When CuGa₂AsTe₂ in I-4m2 is calculated with r2SCAN, the energy of formation is -0.36 eV per atom.